First-principles data

Q: What does r2SCAN meta-GGA give for a Ga atom (bonded to 5 O; 3.80 Å from the defect) at interstitial H (charge -1; as H on metal; nearest metals In at 1.8 Å, Zn at 2.5 Å, Ga at 2.9 Å, In at 3.1 Å and Ga at 3.1 Å) in InGaZnO4 (amorphous, quench rate = 3 K/ps) (remark: such values missed their lab check; a learned potential made the glass; usually not the lowest form at this charge; includes a lasting rearrangement of the glass)?
A: The ⁷¹Ga quadrupolar coupling constant C_Q is 10.5 MHz and the quadrupolar asymmetry parameter ηQ is 0.27.

Task: estimate the r²SCAN on HSE06 geometries result for an Al_C-Sn_C pair in diamond (C) (charge 0, spin 1/2, about Cs symmetry, nucleus: C with 4 C at 1.52 to 1.55 Å, 4.19 Å from the atom with the most spin).
Answer: Voronoi spin population of the atom 0.010 electrons